Computed values

Within r²SCAN, tetragonal SrBeF4 (strontium fluoroberyllate) in I41/amd is found to have a volume per atom of 13.7 Å3/atom.

rhombohedral Ba2PdSi in R3m was studied in r²SCAN, where its volume per atom equals 38.3 Å3/atom.

rhombohedral HgSe14Sn7 in R-3 was studied in r2SCAN+rVV10, where its magnetization M equals 0.00 Bohr magnetons per atom.

hexagonal La17ScSi18Zn18 in P-62m was studied in r²SCAN, where its bulk modulus B equals 80 GPa.